{"compound": "SrOsPH", "space_group": "P4/nmm", "method": "r²SCAN", "room-temperature resistivity [uOhm cm]": 24.8}